First-principles data

BIr (P6₃/mmc, hexagonal), Al atom occupying a B lattice site, substituted fraction x = 1/16 | vdW-DF3-opt1 (remark: doubtful: it includes the strain energy of another functional's geometry) | substitution energy 0.79 eV
SrSc2O4 (Cmcm), Pb substituting for Sc, 1 in 12 | r2SCAN meta-GGA | substitution energy 7.92 eV
Pd9Al2Bi (P4/mmm), Ag substituting for Pd (site 1 of 4), 1 in 36 | r2SCAN meta-GGA | substitution energy 0.66 eV
Ag₄LaZn (F4̄3m, cubic), Ni atom occupying an Ag lattice site, substituted fraction x = 1/16 | HSE06 hybrid DFT | substitution energy 0.38 eV
Hf2Ge (I4/mcm), Sc substituting for Hf, 1 in 16 | DFT (PBEsol) | substitution energy 0.26 eV
C₂N₃V₂W₃ (P3m1, trigonal), B atom occupying a N lattice site (next to 6 W), substituted fraction x = 1/12 | r2SCAN meta-GGA | substitution energy 0.28 eV
GePd₄Pt₂Si₂ (P1, triclinic), Ni atom occupying a Pt lattice site (3-fold site), substituted fraction x = 1/6 | HSE06 hybrid DFT (remark: doubtful: it includes the strain energy of another functional's geometry) | substitution energy 0.70 eV
FeRuScZr (F4̄3m, cubic), Hf atom occupying a Zr lattice site, substituted fraction x = 1/8 | HSE06 hybrid DFT | substitution energy -0.15 eV